DFT results

formula	symmetry	functional	result	measured
Hf<sub>3</sub>Ti<sub>2</sub>Zn<sub>3</sub>	Immm, #71	DFT-r2SCAN	unscreened plasma frequency 2.69 eV; Fermi-surface rms average of v<sub>F</sub> 3.11 ×10⁵ m/s; electrical resistivity times electron MFP 22.3 ×10⁻¹⁶ Ω m²; smallest intraband plasma frequency 1.41 eV; largest principal value of ω<sub>p</sub> 3.15 eV; product of resistivity and electron mean free path along the most favourable axis 16.1 ×10⁻¹⁶ Ω m²	-
LaNbSn	P4/nmm	DFT-r2SCAN	unscreened plasma frequency 3.05 eV; Fermi-surface rms average of v<sub>F</sub> 4.74 ×10⁵ m/s; electrical resistivity times electron MFP 27.3 ×10⁻¹⁶ Ω m²; smallest intraband plasma frequency 1.59 eV; largest principal value of ω<sub>p</sub> 3.56 eV; product of resistivity and electron mean free path along the most favourable axis 20.5 ×10⁻¹⁶ Ω m²	-
RhIrAl<sub>4</sub>	C2/m, #12	DFT-r2SCAN	unscreened plasma frequency 4.62 eV; Fermi-surface rms average of v<sub>F</sub> 7.89 ×10⁵ m/s; electrical resistivity times electron MFP 18.7 ×10⁻¹⁶ Ω m²; smallest intraband plasma frequency 2.84 eV; largest principal value of ω<sub>p</sub> 6.55 eV; product of resistivity and electron mean free path along the most favourable axis 9.52 ×10⁻¹⁶ Ω m²	-
Ta<sub>3</sub>Nb<sub>4</sub>V	P4/mmm, #123	DFT-r2SCAN	unscreened plasma frequency 5.79 eV; Fermi-surface rms average of v<sub>F</sub> 4.21 ×10⁵ m/s; electrical resistivity times electron MFP 6.61 ×10⁻¹⁶ Ω m²; smallest intraband plasma frequency 4.85 eV; largest principal value of ω<sub>p</sub> 6.21 eV; product of resistivity and electron mean free path along the most favourable axis 5.63 ×10⁻¹⁶ Ω m²	-
Hf3ZrZnGa11	P4mm	DFT-r2SCAN	unscreened plasma frequency 4.49 eV; Fermi-surface rms average of v<sub>F</sub> 7.56 ×10⁵ m/s; electrical resistivity times electron MFP 20.1 ×10⁻¹⁶ Ω m²; smallest intraband plasma frequency 3.17 eV; largest principal value of ω<sub>p</sub> 5.03 eV; product of resistivity and electron mean free path along the most favourable axis 16.1 ×10⁻¹⁶ Ω m²	-
MgZnGa<sub>5</sub>	P4/mmm, #123	DFT-r2SCAN	unscreened plasma frequency 9.10 eV; Fermi-surface rms average of v<sub>F</sub> 12.8 ×10⁵ m/s; electrical resistivity times electron MFP 7.99 ×10⁻¹⁶ Ω m²; smallest intraband plasma frequency 8.96 eV; largest principal value of ω<sub>p</sub> 9.38 eV; product of resistivity and electron mean free path along the most favourable axis 7.64 ×10⁻¹⁶ Ω m²	-
Hf<sub>3</sub>Co<sub>2</sub>Ni	Cmmm, #65	DFT-r2SCAN	unscreened plasma frequency 3.43 eV; Fermi-surface rms average of v<sub>F</sub> 3.52 ×10⁵ m/s; electrical resistivity times electron MFP 15.9 ×10⁻¹⁶ Ω m²; smallest intraband plasma frequency 1.92 eV; largest principal value of ω<sub>p</sub> 4.29 eV; product of resistivity and electron mean free path along the most favourable axis 10.3 ×10⁻¹⁶ Ω m²	-
Au3P	Pmmn	DFT-r2SCAN	unscreened plasma frequency 4.09 eV; Fermi-surface rms average of v<sub>F</sub> 6.69 ×10⁵ m/s; electrical resistivity times electron MFP 21.2 ×10⁻¹⁶ Ω m²; smallest intraband plasma frequency 3.14 eV; largest principal value of ω<sub>p</sub> 5.18 eV; product of resistivity and electron mean free path along the most favourable axis 13.5 ×10⁻¹⁶ Ω m²	-
Mg<sub>4</sub>CrRh<sub>5</sub>	P4/mmm, #123	DFT-r2SCAN	unscreened plasma frequency 4.50 eV; Fermi-surface rms average of v<sub>F</sub> 4.67 ×10⁵ m/s; electrical resistivity times electron MFP 12.3 ×10⁻¹⁶ Ω m²; smallest intraband plasma frequency 3.21 eV; largest principal value of ω<sub>p</sub> 5.03 eV; product of resistivity and electron mean free path along the most favourable axis 10.1 ×10⁻¹⁶ Ω m²	-
ordered MnSe<sub>1.5</sub>S<sub>0.5</sub>	Pm, #6	r2SCAN+rVV10	unscreened plasma frequency 2.04 eV; Fermi-surface rms average of v<sub>F</sub> 3.67 ×10⁵ m/s; electrical resistivity times electron MFP 46.3 ×10⁻¹⁶ Ω m²; smallest intraband plasma frequency 2.00 eV; largest principal value of ω<sub>p</sub> 2.09 eV; product of resistivity and electron mean free path along the most favourable axis 42.2 ×10⁻¹⁶ Ω m²	-
CoRhNbO<sub>6</sub>	P4<sub>2</sub>nm, #102	r2SCAN+U	unscreened plasma frequency 0.28 eV; Fermi-surface rms average of v<sub>F</sub> 0.91 ×10⁵ m/s; electrical resistivity times electron MFP 645 ×10⁻¹⁶ Ω m²; smallest intraband plasma frequency 0.23 eV; largest principal value of ω<sub>p</sub> 0.30 eV; product of resistivity and electron mean free path along the most favourable axis 592 ×10⁻¹⁶ Ω m²	-
Sc<sub>4</sub>MgRu<sub>5</sub>	P4/mmm, #123	DFT-r2SCAN	unscreened plasma frequency 6.21 eV; Fermi-surface rms average of v<sub>F</sub> 5.18 ×10⁵ m/s; electrical resistivity times electron MFP 7.73 ×10⁻¹⁶ Ω m²; smallest intraband plasma frequency 4.33 eV; largest principal value of ω<sub>p</sub> 6.96 eV; product of resistivity and electron mean free path along the most favourable axis 6.21 ×10⁻¹⁶ Ω m²	-
Sc<sub>5</sub>Pd<sub>4</sub>Ge<sub>6</sub>	Immm, #71	DFT-r2SCAN	unscreened plasma frequency 2.13 eV; Fermi-surface rms average of v<sub>F</sub> 3.40 ×10⁵ m/s; electrical resistivity times electron MFP 41.4 ×10⁻¹⁶ Ω m²; smallest intraband plasma frequency 1.67 eV; largest principal value of ω<sub>p</sub> 2.82 eV; product of resistivity and electron mean free path along the most favourable axis 26.5 ×10⁻¹⁶ Ω m²	-
body-centered cubic platinum	-	DFT-r2SCAN	unscreened plasma frequency 9.75 eV; Fermi-surface rms average of v<sub>F</sub> 8.04 ×10⁵ m/s; electrical resistivity times electron MFP 4.40 ×10⁻¹⁶ Ω m²	Pt (Fm-3m): plasma energy = 6.6 eV (300 K, infrared Drude fit)
Mg<sub>3</sub>MnPd<sub>4</sub>	P4/mmm, #123	DFT-r2SCAN	unscreened plasma frequency 5.31 eV; Fermi-surface rms average of v<sub>F</sub> 7.90 ×10⁵ m/s; electrical resistivity times electron MFP 14.6 ×10⁻¹⁶ Ω m²; smallest intraband plasma frequency 4.67 eV; largest principal value of ω<sub>p</sub> 6.40 eV; product of resistivity and electron mean free path along the most favourable axis 10.9 ×10⁻¹⁶ Ω m²	-
RuRh4Ga5	P4/mmm	DFT-r2SCAN	unscreened plasma frequency 4.33 eV; Fermi-surface rms average of v<sub>F</sub> 6.33 ×10⁵ m/s; electrical resistivity times electron MFP 19.6 ×10⁻¹⁶ Ω m²; smallest intraband plasma frequency 3.97 eV; largest principal value of ω<sub>p</sub> 4.51 eV; product of resistivity and electron mean free path along the most favourable axis 18.0 ×10⁻¹⁶ Ω m²	-
YbCuGe	P6<sub>3</sub>/mmc, #194	DFT-r2SCAN	unscreened plasma frequency 2.98 eV; Fermi-surface rms average of v<sub>F</sub> 1.84 ×10⁵ m/s; electrical resistivity times electron MFP 14.2 ×10⁻¹⁶ Ω m²; smallest intraband plasma frequency 2.04 eV; largest principal value of ω<sub>p</sub> 3.35 eV; product of resistivity and electron mean free path along the most favourable axis 13.1 ×10⁻¹⁶ Ω m²	-
Sc<sub>8</sub>C<sub>2</sub>O	C2/m, #12	DFT-r2SCAN	unscreened plasma frequency 1.41 eV; Fermi-surface rms average of v<sub>F</sub> 1.91 ×10⁵ m/s; electrical resistivity times electron MFP 51.4 ×10⁻¹⁶ Ω m²; smallest intraband plasma frequency 0.58 eV; largest principal value of ω<sub>p</sub> 2.10 eV; product of resistivity and electron mean free path along the most favourable axis 24.3 ×10⁻¹⁶ Ω m²	-
Mg<sub>4</sub>Ni	Ibam, #72	DFT-r2SCAN	unscreened plasma frequency 5.07 eV; Fermi-surface rms average of v<sub>F</sub> 7.39 ×10⁵ m/s; electrical resistivity times electron MFP 15.1 ×10⁻¹⁶ Ω m²; smallest intraband plasma frequency 4.27 eV; largest principal value of ω<sub>p</sub> 5.99 eV; product of resistivity and electron mean free path along the most favourable axis 11.4 ×10⁻¹⁶ Ω m²	-
AgTiS<sub>2</sub>	R-3m, #166	DFT-r2SCAN	unscreened plasma frequency 3.65 eV; Fermi-surface rms average of v<sub>F</sub> 4.79 ×10⁵ m/s; electrical resistivity times electron MFP 18.0 ×10⁻¹⁶ Ω m²; smallest intraband plasma frequency 3.62 eV; largest principal value of ω<sub>p</sub> 3.70 eV; product of resistivity and electron mean free path along the most favourable axis 17.0 ×10⁻¹⁶ Ω m²	-
Y<sub>6</sub>Ag<sub>5</sub>Bi	Immm, #71	DFT-r2SCAN	unscreened plasma frequency 2.60 eV; Fermi-surface rms average of v<sub>F</sub> 3.01 ×10⁵ m/s; electrical resistivity times electron MFP 23.7 ×10⁻¹⁶ Ω m²; smallest intraband plasma frequency 2.42 eV; largest principal value of ω<sub>p</sub> 2.82 eV; product of resistivity and electron mean free path along the most favourable axis 21.6 ×10⁻¹⁶ Ω m²	-
Mg<sub>5</sub>TaIr<sub>6</sub>	Immm, #71	DFT-r2SCAN	unscreened plasma frequency 5.40 eV; Fermi-surface rms average of v<sub>F</sub> 7.15 ×10⁵ m/s; electrical resistivity times electron MFP 12.9 ×10⁻¹⁶ Ω m²; smallest intraband plasma frequency 4.73 eV; largest principal value of ω<sub>p</sub> 5.77 eV; product of resistivity and electron mean free path along the most favourable axis 11.6 ×10⁻¹⁶ Ω m²	-
Ti<sub>3</sub>RhIr<sub>2</sub>	Cmmm, #65	DFT-r2SCAN	unscreened plasma frequency 5.16 eV; Fermi-surface rms average of v<sub>F</sub> 3.89 ×10⁵ m/s; electrical resistivity times electron MFP 8.15 ×10⁻¹⁶ Ω m²; smallest intraband plasma frequency 4.60 eV; largest principal value of ω<sub>p</sub> 6.03 eV; product of resistivity and electron mean free path along the most favourable axis 6.07 ×10⁻¹⁶ Ω m²	-
Y<sub>2</sub>PdSi	Amm2, #38	DFT-r2SCAN	unscreened plasma frequency 2.62 eV; Fermi-surface rms average of v<sub>F</sub> 3.70 ×10⁵ m/s; electrical resistivity times electron MFP 28.2 ×10⁻¹⁶ Ω m²; smallest intraband plasma frequency 1.43 eV; largest principal value of ω<sub>p</sub> 3.38 eV; product of resistivity and electron mean free path along the most favourable axis 17.9 ×10⁻¹⁶ Ω m²	-
Hf2BTe	R-3m	DFT-r2SCAN	unscreened plasma frequency 4.21 eV; Fermi-surface rms average of v<sub>F</sub> 5.78 ×10⁵ m/s; electrical resistivity times electron MFP 16.4 ×10⁻¹⁶ Ω m²; smallest intraband plasma frequency 1.62 eV; largest principal value of ω<sub>p</sub> 5.02 eV; product of resistivity and electron mean free path along the most favourable axis 11.4 ×10⁻¹⁶ Ω m²	-
La6CoRh2	P21/c	DFT-r2SCAN	unscreened plasma frequency 1.96 eV; Fermi-surface rms average of v<sub>F</sub> 2.01 ×10⁵ m/s; electrical resistivity times electron MFP 28.0 ×10⁻¹⁶ Ω m²; smallest intraband plasma frequency 1.89 eV; largest principal value of ω<sub>p</sub> 1.99 eV; product of resistivity and electron mean free path along the most favourable axis 26.9 ×10⁻¹⁶ Ω m²	-
V<sub>4</sub>AlSn	P4/mmm, #123	DFT-r2SCAN	unscreened plasma frequency 2.06 eV; Fermi-surface rms average of v<sub>F</sub> 1.57 ×10⁵ m/s; electrical resistivity times electron MFP 20.3 ×10⁻¹⁶ Ω m²; smallest intraband plasma frequency 0.91 eV; largest principal value of ω<sub>p</sub> 2.45 eV; product of resistivity and electron mean free path along the most favourable axis 14.6 ×10⁻¹⁶ Ω m²	-
Hf<sub>3</sub>TaC<sub>2</sub>As<sub>2</sub>	P3m1, #156	DFT-r2SCAN	unscreened plasma frequency 3.65 eV; Fermi-surface rms average of v<sub>F</sub> 4.57 ×10⁵ m/s; electrical resistivity times electron MFP 17.4 ×10⁻¹⁶ Ω m²; smallest intraband plasma frequency 2.89 eV; largest principal value of ω<sub>p</sub> 3.98 eV; product of resistivity and electron mean free path along the most favourable axis 14.7 ×10⁻¹⁶ Ω m²	-
CoPdAs4	P2/m	DFT-r2SCAN	unscreened plasma frequency 3.27 eV; Fermi-surface rms average of v<sub>F</sub> 5.73 ×10⁵ m/s; electrical resistivity times electron MFP 27.3 ×10⁻¹⁶ Ω m²; smallest intraband plasma frequency 2.30 eV; largest principal value of ω<sub>p</sub> 4.29 eV; product of resistivity and electron mean free path along the most favourable axis 16.7 ×10⁻¹⁶ Ω m²	-
Ti<sub>2</sub>Co<sub>2</sub>RhIrSi<sub>2</sub>	P-4m2, #115	DFT-r2SCAN	unscreened plasma frequency 0.25 eV; Fermi-surface rms average of v<sub>F</sub> 1.22 ×10⁵ m/s; smallest intraband plasma frequency 0.24 eV; largest principal value of ω<sub>p</sub> 0.25 eV; current spin polarisation P 100 %	-
RuSbP	P2<sub>1</sub>/c, #14	DFT-r2SCAN	unscreened plasma frequency 2.74 eV; Fermi-surface rms average of v<sub>F</sub> 3.24 ×10⁵ m/s; electrical resistivity times electron MFP 22.7 ×10⁻¹⁶ Ω m²; smallest intraband plasma frequency 2.48 eV; largest principal value of ω<sub>p</sub> 2.87 eV; product of resistivity and electron mean free path along the most favourable axis 20.2 ×10⁻¹⁶ Ω m²	-
CoIrSi	P4/nmm, #129	DFT-r2SCAN	unscreened plasma frequency 3.19 eV; Fermi-surface rms average of v<sub>F</sub> 2.81 ×10⁵ m/s; electrical resistivity times electron MFP 18.0 ×10⁻¹⁶ Ω m²; smallest intraband plasma frequency 2.97 eV; largest principal value of ω<sub>p</sub> 3.59 eV; product of resistivity and electron mean free path along the most favourable axis 15.2 ×10⁻¹⁶ Ω m²	-